We ran DFT (r2SCAN) on Y2NiCu3Al4 [No. 115] and found that its width of the hyperbolic region is 0.00 eV and its average imaginary part of the interband relative permittivity (800–2500 nm) is 31.
We ran DFT (r2SCAN) on PdIn3Sn [No. 12] and found that its width of the hyperbolic region is 0.00 eV and its average imaginary part of the interband relative permittivity (800–2500 nm) is 61.
We ran DFT (r2SCAN) on Ca2Zn5Ga3 [No. 72] and found that its width of the hyperbolic region is 0.00 eV and its average imaginary part of the interband relative permittivity (800–2500 nm) is 25.
When Mg3RuRh2In3 [No. 189] is calculated with DFT (r2SCAN), the width of the hyperbolic region is 0.00 eV and the average imaginary part of the interband relative permittivity (800–2500 nm) is 40.
When Sc2GeTe [No. 160] is calculated with DFT (r2SCAN), the width of the hyperbolic region is 0.00 eV and the average imaginary part of the interband relative permittivity (800–2500 nm) is 13.
When SrAuZn2Sn [Imm2] is calculated with DFT (r2SCAN), the width of the hyperbolic region is 0.00 eV and the average imaginary part of the interband relative permittivity (800–2500 nm) is 24.
When Cu4AuZn5 [No. 123] is calculated with DFT (r2SCAN), the width of the hyperbolic region is 0.00 eV and the average imaginary part of the interband relative permittivity (800–2500 nm) is 16.
When Sr2AuIn3 [No. 69] is calculated with DFT (r2SCAN), the width of the hyperbolic region is 0.00 eV and the average imaginary part of the interband relative permittivity (800–2500 nm) is 23.
When Ca2Ag3Ge [Fmmm] is calculated with DFT (r2SCAN), the width of the hyperbolic region is 0.00 eV and the average imaginary part of the interband relative permittivity (800–2500 nm) is 35.
We ran DFT (r2SCAN) on MgIn5Sn [P4/mmm] and found that its width of the hyperbolic region is 0.00 eV and its average imaginary part of the interband relative permittivity (800–2500 nm) is 71.
We ran DFT (r2SCAN) on CaLaY2In4 [No. 166] and found that its width of the hyperbolic region is 0.00 eV and its average imaginary part of the interband relative permittivity (800–2500 nm) is 28.
When Ni2CuZn [No. 8] is calculated with DFT (r2SCAN), the width of the hyperbolic region is 0.00 eV and the average imaginary part of the interband relative permittivity (800–2500 nm) is 35.
When Sr2CoO4 [I4/mmm] is calculated with r2SCAN+U, the width of the hyperbolic region is 0.75 eV and the average imaginary part of the interband relative permittivity (800–2500 nm) is 1.4.
When Mg5Zn2Ga5 [C2/m] is calculated with DFT (r2SCAN), the width of the hyperbolic region is 0.00 eV and the average imaginary part of the interband relative permittivity (800–2500 nm) is 59.
When Ni8Ge2Si [No. 12] is calculated with DFT (r2SCAN), the width of the hyperbolic region is 0.00 eV and the average imaginary part of the interband relative permittivity (800–2500 nm) is 39.
When Zn3Sn [No. 2] is calculated with DFT (r2SCAN), the width of the hyperbolic region is 0.00 eV and the average imaginary part of the interband relative permittivity (800–2500 nm) is 76.
When GeTe3 [No. 25] is calculated with r2SCAN+rVV10, the width of the hyperbolic region is 0.00 eV and the average imaginary part of the interband relative permittivity (800–2500 nm) is 20.
When Hf2TiPt [P4/mmm] is calculated with DFT (r2SCAN), the width of the hyperbolic region is 0.00 eV and the average imaginary part of the interband relative permittivity (800–2500 nm) is 41.
When SnTe2 [No. 166] is calculated with r2SCAN+rVV10, the width of the hyperbolic region is 0.00 eV and the average imaginary part of the interband relative permittivity (800–2500 nm) is 32.
When Sr2Pt7Al12 [No. 174] is calculated with DFT (r2SCAN), the width of the hyperbolic region is 0.00 eV and the average imaginary part of the interband relative permittivity (800–2500 nm) is 40.
When ScMg2Au4Zn [No. 166] is calculated with DFT (r2SCAN), the width of the hyperbolic region is 0.00 eV and the average imaginary part of the interband relative permittivity (800–2500 nm) is 49.
We ran DFT (r2SCAN) on BaAu2GaSn [No. 129] and found that its width of the hyperbolic region is 0.00 eV and its average imaginary part of the interband relative permittivity (800–2500 nm) is 36.
When Ni6AlGe [P4/mmm] is calculated with DFT (r2SCAN), the width of the hyperbolic region is 0.00 eV and the average imaginary part of the interband relative permittivity (800–2500 nm) is 61.
We ran DFT (r2SCAN) on Fe2Co [No. 63] and found that its width of the hyperbolic region is 0.00 eV and its average imaginary part of the interband relative permittivity (800–2500 nm) is 22.